Calculated properties

[r²SCAN+rVV10] monoclinic SrAsS3 [P2_1/c, No. 14] (remark: without LO-TO splitting): highest Γ-point phonon frequency = 450 cm-1
[r²SCAN+rVV10] monoclinic C3H8CaNO7P [P2_1, No. 4] (remark: without LO-TO splitting): highest Γ-point phonon frequency = 3509 cm-1